Computed values

According to r2SCAN meta-GGA, MnFeSi4 (No. 123) has a saturation magnetic polarisation Js of 0.14 T and a Fermi-level spin polarization of -37 %.